First-principles data

Within r²SCAN+rVV10, silicon (100)-(2×1) with a single hydrogen on each dimer atom, after 1.7 H per nm² are replaced by bromine (1.18 nm² supercell) (remark: from a provisional projection) is found to have an initial-state average ICOHP of the back bonds to Si left unbroken, for surface Si that gains 1 added Br neighbors of -5.35 eV and a post-modification mean ICOHP of surviving Si-Si back bonds at surface Si bonded to 1 added Br of -5.34 eV.